Computed values

Formula & Space group & System & Functional & Remark & Result \\
\hline
Mo(110), with half a layer of O in threefold hollows (2×1) & - & N atom (bonded to 2 C and Si) of intact adsorbed SiH3(NMe2), coverage 0.89 per nm² & r2SCAN ΔSCF on r2SCAN+rVV10 geometries & its lab check passed, but had no case like this; at best metastable, as a reacted form is lower & BE(N 1s) relative to the Fermi edge with single-line experimental calibration 398.64 eV \\
2H-MoS2 & P63/mmc, no. 194 & complex of F at the S position and N at the S position, 2H polytype, at the measured lattice, charge -1, Cs symmetry, local vibrational mode: the 2nd highest of 5 & r2SCAN meta-GGA & - & harmonic frequency ω 592 cm⁻¹; localised-mode wavenumber in the harmonic approximation for ¹⁵N rather than ¹⁴N on the defect's N site 573 cm⁻¹ \\
SiH3CH3* → SiH2CH3* + H* step on Si-terminated t-MoSi2(112) at a PF3 precoverage of 4.0 nm⁻² & - & 1.24 nm² cell & rev-vdW-DF2 & this method missed its lab check on clean surfaces' barriers; the layer has a lower arrangement that the search missed; the surface itself rearranges; counts from the reactant's rearranged layer; the top may be too high, as its layer is in a higher form than the reactant's; the search may have missed a lower arrangement of the layer; only an estimate, as no saddle converged; it binds differently on the clean surface & change in transition-state energy from the clean surface, with both energies relative to the gas 0.39 eV \\
3C-SiC & F-43m, no. 216 & Ti at the C position, charge +1, 1 unpaired electron, Ti relaxed off the site, like an interstitial beside a vacancy & r2SCAN meta-GGA & - & Ti off-centering distance d_off 1.29 Å \\
Ru2Al3 & I4/mmm & free-standing 1.09 nm diameter [110] nanowire, 30 atoms per repeat, as Al18Ru12, 300 K, current along the wire & PBEsol + non-self-consistent spin-orbit coupling on rescaled r2SCAN geometries & not checked against measurements; functionals differ widely on its moments; its moments gain little, and may vanish with more k-points & ballistic conductance Gb 4.96 G₀; area-specific ballistic conductance G_bal/A 0.414 ×10¹⁵ S/m²; ratio of ballistic conductance per cross-sectional area to that of the bulk 0.811; bulk-normalized conductivity (CRTA, same τ as bulk) 0.359 \\
cubic SiC (3C, F-43m) doped with 7.6×10²⁰ cm⁻³ V (1.56% of the Si sites) & - & periodic array of neutral dopants, at the undoped r2SCAN lattice, site symmetry -42m, no spin-orbit coupling & r2SCAN meta-GGA & not checked against measurements; another form is close in energy, and other methods may prefer it & cell volume times rms matrix element of the dopant potential between conduction states separated by 1.44 Å⁻¹ and lying 0.00 eV from the band edge 4 eV Å³ \\
short-circuited TiN(111)/AlN(0001)/TiN(111) capacitor with a wurtzite film and Ti-terminated electrodes & - & 8 cation planes thick, rock-salt TiN strained to fit the film, abrupt single-domain model, with 1 N added for each outermost cation at its top interface, at the bottom electrode & LDA on r2SCAN+rVV10 geometries & the same calculation in r2SCAN+rVV10 missed its lab check; an electrode reconstructed; includes any change in the interface's bonding & ferroelectric modulation of the electron barrier height (polarisation away from minus towards the electrode) -0.34 eV \\
In vacancy near the heterointerface of In0.5Ga0.5As grown pseudomorphically on InP(001) & - & 0.8 Å into the InP from interface 1, at a site bonded to 2 As + 2 P & r2SCAN meta-GGA & one site in one model; one charge is only metastable; the defect moves or rebonds away from this site; not converged with the cell's size; the same calculation in HSE06 missed its lab check & (+3/+1) charge transition level above the VBM of In0.5Ga0.5As -0.30 eV; (+1/0) charge transition level above the VBM of In0.5Ga0.5As 0.54 eV; (+1/-2) charge transition level above the VBM of In0.5Ga0.5As 0.26 eV \\
the gas-phase dissociation PCl2(NiPr2)⁺ → PCl2⁺ + NiPr2 & - & - & ωB97M-V//ωB97X-D3(BJ) & not checked against measurements; the ion is at best metastable & fragmentation energy at 0 K 3.23 eV \\
ordered Ga0.5Al0.5Sb & P-4m2, no. 115 & P interstitial defect, an ordered alloy & r2SCAN+rVV10 with HSE06 band edges & a lower state may be missing & maximum stable charge state, q_max 1 e; minimum stable charge q_min -1 e \\
an O vacancy with added F near the interface of SiO2 on 4H-SiC(11-20) & - & 0.6 Å into the amorphous SiO2 from interface 1 & r2SCAN meta-GGA & one site in one model; the same calculation in HSE06 missed its lab check & thermodynamic transition level ε(+1/-1) relative to the 4H-SiC valence band maximum 1.93 eV \\
RuO2 & P42/mnm & S trapped at a vacancy of O & PBEsol on rescaled r2SCAN geometries & not checked against measurements; run without spin, though r2SCAN would give the crystal moments & log₁₀ cv for 50% S trapping at 100 °C (cv in vacancies per host atom) -66.3; log₁₀ cv for 50% S trapping at 400 °C (cv in vacancies per host atom) -37.0; log₁₀ cv for 50% S trapping at 800 °C (cv in vacancies per host atom) -23.3 \\
α-cristobalite SiO2(101) with 4.9 Si-H per nm² & - & O atom (in C2H5O2; bonded to H and C; donating an H bond to O) of reacted acetic acid (turned into C2H5O2 (with H from the slab, on Si)), coverage 0.61 per nm² & PBEsol ΔSCF on r2SCAN+rVV10 geometries & not checked against measurements; other products may be lower & ΔBE(O 1s) vs. O bonded to H and C in AcOH(g) -1.78 eV \\
Sc,V co-doped antipolar orthorhombic Pbca HfO2 with 6.25% Sc and 6.25% V on the cation sites & - & stress-free, one quasi-random Hf28Sc2V2O64 cell & HSE06 on r2SCAN+rVV10 geometries & not checked against measurements & calculated Eg (counting any defect levels) 3.13 eV \\
alpha-SnO & P4/nmm & N on O's site, charge -1, S4 but nearly D2d symmetry, local vibrational mode: the only one, 2-fold degenerate & r2SCAN meta-GGA & - & mode kinetic energy fraction on the defect N 0.74; normalized kinetic energy distribution (KED) weight of the O atom contributing most to the mode out of 4 nearby 0.05; fraction of the mode's kinetic energy on a nearby O atom (2nd largest contribution among 4 such atoms) 0.05; normalised kinetic energy distribution (KED) weight of the O atom contributing 3rd most to the mode out of 4 nearby 0.05; modal KE fraction (nearby O, 4th highest value of 4) 0.05 \\
Ni2Al3 & P-3m1 & D513 structure, in tension along [2-1-10], other stresses relaxed & r2SCAN meta-GGA & - & ε_trans (⊥ load, ⊥ [01-10]) at ε_axial = +15% -1.7 % \\
AlH(CH3) adsorbed on Al-terminated RuAl(100) precovered with 11.2 CO per nm² & - & 1.07 nm² cell & rev-vdW-DF2 & this method missed its lab check on clean surfaces; the layer rearranges into a higher form than its reference, and a lower one may exist; an adsorbed state may be short-lived & formation energy relative to Al(s) and CH4(g) 0.85 eV \\
Co substituting for Ti at the coincidence interface of C54 TiSi2(001) with Si-terminated 3C-SiC(111) & - & substituting on the most compressed Ti site, one solute atom per 0.59 nm², matched at 3:7 surface cells, rotated by 10.7°, SiC strained by 1.6% and 1%, with a the shortest axis and c the longest & r2SCAN meta-GGA & not checked against measurements; an idealized interface, with no sites tried inside the SiC & segregation energy relative to a substitutional site in bulk TiSi2 (negative = favorable segregation) -0.23 eV \\
the reaction ScCp2Cl* → Sc(cyclo[CCHCHCHCH])CpCl* + H* on Al/Sc-terminated Al3Sc(111) precovered with 3.4 CH3CH(CH2)CH3 per nm² & - & 2.03 nm² cell & harmonic transition-state theory on r2SCAN+rVV10//rev-vdW-DF2 & the same calculation in rev-vdW-DF2 missed its lab check on clean surfaces' barriers; may be too fast, as any rise to the separated fragments isn't counted & decadic logarithm of the forward rate coefficient in s⁻¹ at 200 °C -4.1; decadic logarithm of the forward rate coefficient in s⁻¹ at 300 °C -1.3; decadic logarithm of the forward rate coefficient in s⁻¹ at 400 °C 0.7; decadic logarithm of the reactive sticking coefficient at 300 °C in the absence of blocking by the layer -14.1 \\
nickel substituting for aluminum at the (211) twin boundary in θ-CuAl2 & - & substituting for Al 1.5 Å from the boundary plane, one solute atom per 0.74 nm² & r2SCAN meta-GGA & not checked against measurements & segregation energy relative to a substitutional site in bulk CuAl2 (negative = favorable segregation) -0.55 eV \\
zinc-blende GaAs & F-43m, no. 216 & complex of an As-on-Ga antisite and Sn at the Ga position, charge +1 & r2SCAN meta-GGA & - & average Bader charge of 2 As atoms 3.9 Å from the defect center -0.67 e; average Bader charge of 2 Ga atoms 4.5 Å from the defect center 0.67 e; QTAIM charge of a single As atom 5.0 Å away from the defect centre -0.66 e; QTAIM charge of a single Ga atom 5.0 Å away from the defect centre 0.67 e; average Bader charge of 3 As atoms 5.5 Å from the defect center -0.66 e \\
hydroxylated (001) surface of anatase TiO2 with 4.7 terminal OH groups per nm² & - & surface Ti atom (bonded to 5 O, and to O of the adsorbate; 1.6 Å below the adsorbate-free surface's top heavy atom; Ti-O 1.85 to 2.04 Å, Ti-adsorbate O 2.01 Å) beside the adsorbed product of the step OH* + MeSO3H → O3SMe* + H2O, coverage 0.78 per nm² & PBEsol ΔSCF on r2SCAN+rVV10 geometries & its lab check passed, but had no case like this; the real surface's full reconstruction is left out; its calibration, in a metal, may not carry over; the product may have lower forms; less sure for a transition metal in a compound & EB(Ti 2p3/2) (adsorbate-free surface E_vac = 0, calibrated to one experimental line) 463.16 eV \\
initial complex formed between Ta(CH3)3Cl2 and CH3OH in the gas phase before protolytic cleavage to Ta(CH3O)(CH3)3Cl and HCl & - & singlet & PW6B95-D3(BJ)//ωB97X-D3(BJ) & not checked against measurements & ΔH(298 K) relative to separated reactants -29.1 kJ mol⁻¹ \\
diamond cubic Si & - & complex of Pt on a lattice site and Se on a lattice site, net spin 0 μB at charge +2 and 1 μB at charge +1 & HSE06 hybrid DFT & - & ΔQ (+2/+1) 1.66 amu^½ Å; maximum atomic displacement between charge states +2 and +1 0.10 Å \\
TaN(100) (cubic, clean, distorted) & - & surface Ta atom (bonded to H and 5 N; 0.6 Å below the adsorbate-free surface's top heavy atom; one of 3 alike) beside intact adsorbed SiH3(NiPr2), coverage 0.65 per nm² & RPBE ΔSCF on r2SCAN+rVV10 geometries & its lab check passed, but had no case like this; the thin slab distorts; the surface is metastable, as it has a lower form; the slab is probably too thin, so it may be 0.4 eV off; at best metastable, as a reacted form is lower & tantalum 4f7/2 core-electron binding energy shift (ΔCEBE) from the same level in the substrate -0.30 eV \\
reaction Ni(iPr-dad)2* → Ni(iPr-dad)* + iPr-dad* on Al/Ni-terminated NiAl(110) precovered with 21.9 Ni per nm² & - & 1.64 nm² cell, iPr-dad: 1,4-diisopropyl-1,4-diazabutadiene & harmonic transition-state theory on r2SCAN+rVV10//rev-vdW-DF2 & the same calculation in rev-vdW-DF2 missed its lab check on clean surfaces' barriers; the barrier may be far too high, as the path may not begin at the reactant's lowest pose; may include the slab's own magnetism; the program warned about an electronic state; DFT didn't follow the whole path; may be too fast, as any rise to the separated fragments isn't counted & log10 of the reaction probability per incident gas molecule at 300 °C 0.0 \\
an O vacancy with added 2 H near the interface of amorphous Al2O3 on amorphous SiO2 & - & 2.6 Å into the amorphous Al2O3 from interface 1 & TASK & one site in one model; shallow levels aren't counted; the passivant doesn't stay bonded at the defect; includes a wider rearrangement of the stack & stable charge state at the a-Al2O3 VBM 4 e; stable charge state at the CBM of amorphous Al2O3 0.00 e \\
amorphous In-Ga-Zn oxide (In:Ga:Zn = 2:1:3) & - & Zn atom (neighbours O at 1.99, 2.02 and 2.06 Å; H at 1.61 Å; nearest metal Zn at 2.69 Å; 1.61 Å from the defect) at an O vacancy holding one H (charge -1; as H on metal; the missing O was bonded to 2 In and 2 Zn; nearest metals In at 1.4 Å, In at 2.3 Å, Zn at 2.4 Å, Zn at 3.1 Å and Zn at 3.1 Å) & r2SCAN ΔSCF & not checked against measurements; a learned potential made the glass; it may ionize in a larger cell; metals trap two of the electrons, and in HSE06 such forms are almost never as stable as charge +1; without the cell's charged background, about 0.2 eV higher per unit of positive charge & Zn 2p core-level binding energy shift relative to the Zn average in the defect-free film 0.29 eV \\
one additional N atom incorporated in an amorphous Ta75Si25 matrix & - & mean over cells, no tunneling & PBEsol + harmonic transition-state theory on rescaled r2SCAN geometries and vibrations & not checked against measurements; the glass itself settled at a site, which makes this unsure; a most stable site has a host atom moved to another place, and a lower one may have been missed; for H in metallic glasses such barriers are mostly above the measured ones; a learned potential made the glass; may be off by several orders of magnitude & log₁₀(D/m² s⁻¹) at 25 °C -49.8; log₁₀(D/m² s⁻¹) at 100 °C -41.1; log₁₀(D/m² s⁻¹) at 400 °C -25.6 \\
the aqueous oxidation of the Ge-Ge bond of Ge(GeH3)2(OH)-GeH3 (a cluster model of germanium) by H2O2 with NH3 & - & 3 further explicit waters, etchant at 1 mol/L, its parts already together, an alternative to the lowest path found, one-step oxidation & ωB97M-V/C-PCM//B3LYP-D4 & this method missed its lab check; ωB97M-V's barriers for Ge and SiGe are far above those from measured etch rates & effective activation Gibbs energy at 25 °C (maximum rise above the lowest preceding minimum, reactants included) 110.9 kJ mol⁻¹ \\
alpha-CaF2 & - & Na at the Ca position, net spin 1 μB at charge 0 and 0 μB at charge -1 & HISS & such values missed their lab check & classical (Franck-Condon) emission energy for radiative electron capture at charge 0 5.20 eV; optical ionization energy (vertical) for hole detrapping from charge 0 5.40 eV \\
amorphous multicomponent oxide with In, Ga and Zn cations in a mole ratio of 3:1:1 & - & Zn atom (with a share of the trapped electrons; neighbours O at 1.91, 1.97 and 2.05 Å; nearest metal In at 2.52 Å; 4.36 Å from the defect) at interstitial H (charge -1; as a hydroxyl; nearest metals In at 2.4 Å, In at 2.7 Å, In at 2.7 Å, In at 3.0 Å and Ga at 3.2 Å) & LAK ΔSCF on r2SCAN geometries & not checked against measurements; a learned potential made the glass; the structure isn't a minimum in HSE06; it may ionize in a larger cell; metals trap two of the electrons, and in HSE06 such forms are almost never as stable as charge +1; without the cell's charged background, about 0.2 eV higher per unit of positive charge & Zn 2p core-level binding energy shift relative to the Zn average in the defect-free film -0.45 eV \\